Q: What does HSE06 on r2SCAN geometries give for an In atom (neighbours O at 2.09, 2.09, 2.15, 2.15 and 2.25 Å; nearest metal Ga at 2.88 Å; 4.61 Å from the defect) at an O vacancy holding one H (charge 0; as H on metal; the missing O was bonded to 2 In and 2 Zn; nearest metals Zn at 1.8 Å, Zn at 2.0 Å, Ga at 3.3 Å, In at 3.3 Å and In at 3.4 Å) in amorphous InGaZnO4 of low density (5.24 g/cm³) (remark: a learned potential made the glass; it may ionize in a larger cell; this form is never the stable one in HSE06)?
A: The s-like net spin within the atom's PAW radius is 0.004 electrons, the p-electron spin moment of the atom within its PAW sphere is 0.000 electrons and the l = 2 spin population in the atom's PAW augmentation sphere is 0.002 electrons.